At the mBEEF level, Cd₂BeTe₃ in P3m1 (-2.4% biaxial strain parallel to (0001)) shows a calculated lowest direct bandgap of 1.391 eV.